First-principles data

Crystal	Case	Functional	Remark	Site-averaged aa component of the H Born effective charge tensor [e]	Mean Born charge of hydrogen in the b direction [e]	Site-averaged BEC of H along c [e]
8-formula-unit perovskite SrHfO3 cell containing 1 In in place of Hf and 1 H on interstitial sites	most favorable arrangement found, cell and ions relaxed, space group P1, referred to pseudo-cubic axes a ≤ b ≤ c	PBEsol on r2SCAN+rVV10 geometries	not checked against measurements	0.77	0.31	0.78